A surface W atom (bonded to H and 10 W; level with the adsorbate-free surface's top heavy atom; one of 2 alike) beside the adsorbed product of the step SiH4 → SiH3* + H* on bare W(110) surface (coverage 0.88 per nm²) was studied in r2SCAN+rVV10 (remark: the product may have lower forms), where its internuclear distance of the tungsten-hydrogen bond equals 1.93 Å, its shortest W-W bond distance equals 2.67 Å and its d_max(W–W) equals 3.18 Å.